crystal & space group & system & method & remark & result \\
\hline
BaSrRu2O6 & Imm2 & [001] axis strained uniaxially by +1.5% & PET-OMat-S (machine-learned potential) & - & total energy per atom referenced to zero strain 1.768 meV atom⁻¹; uniaxial tensile stress (negative in compression) 2.933 GPa \\
Nb7Ni & R-3m & uniaxial strain ∥ [11-20]: +1%, transverse dimensions constant & GFN1-xTB (tight binding) & - & total energy per atom referenced to zero strain 0.987 meV atom⁻¹; uniaxial tensile stress (negative in compression) 1.109 GPa \\
YNbSe4 & C2/c & +0.75% biaxial strain in the (100) plane & MACE-MPA-0 (machine-learned potential) & - & total energy per atom referenced to zero strain 0.570 meV atom⁻¹; mean biaxial stress (tension positive) 0.490 GPa \\
ordered Si0.375Ge0.625 & R3m & +3% equibiaxial strain in (0001), other strain components zero & Tersoff (force field) & - & total energy per atom referenced to zero strain 24.10 meV atom⁻¹; mean biaxial stress (tension positive) 5.581 GPa \\
Pt7Ni5 & Pmm2 & -1% biaxial strain in the (010) plane & r2SCAN & doubtful & total energy per atom referenced to zero strain 3.437 meV atom⁻¹; mean biaxial stress (tension positive) -3.876 GPa \\
pyrochlore Y2Ru2O7 & - & (001) biaxial strain, ε = -3% & MACE-MPA-0 (machine-learned potential) & - & total energy per atom referenced to zero strain 20.89 meV atom⁻¹; mean biaxial stress (tension positive) -9.283 GPa \\
D019 MoIr3 & - & [1-100] axis strained uniaxially by +3% & PET-OMAD-S (machine-learned potential) & - & total energy per atom referenced to zero strain 17.55 meV atom⁻¹; uniaxial tensile stress (negative in compression) 13.36 GPa \\
Ga7P5Sb2 & R3m & +1.5% biaxial strain in the (10-10) plane & r2SCAN & - & total energy per atom referenced to zero strain 4.708 meV atom⁻¹; mean biaxial stress (tension positive) 2.257 GPa \\